Computed values

Compound, System, Theory, Remark, Result
Mo(N(CH3)2)4 adsorbed on Si-terminated tetragonal MoSi2(112) precovered with 15.7 Si per nm², slab cell with a surface area of 1.65 nm², optB88-vdW//rev-vdW-DF2, the same calculation in rev-vdW-DF2 missed its lab check on clean surfaces; the surface itself rearranges; the layer rearranges into a lower form than its reference; an adsorbed state may be short-lived; the search may have missed a lower arrangement of the layer; the layer is metastable, "surface binding energy of the adsorbate, Eb (negative if bound) -3.36 eV"
aqueous oxidation of the Si-H bond of Si(OSiH3)3-H (a cluster model of silicon's native oxide) by H2O2 with HCl, "3 extra explicit H2O, preassociated etchant at 1 mol/L, multistep oxidation", PBE0-D3(BJ)/SMD//B3LYP-D4, this method missed its lab check; the change with temperature is unreliable, "log10 k (Eyring, per bond, k in s⁻¹, 80 °C, 1 M preassociated etchant) -5.4"